Simulation summary

Pd5Pt4Ag [P4/mmm] was studied in DFT-r2SCAN, where its NN Ag–Ag separation equals 2.77 Å, its NN Pd–Pd separation equals 2.77 Å and its nearest-neighbour Pd–Pt distance equals 2.77 Å.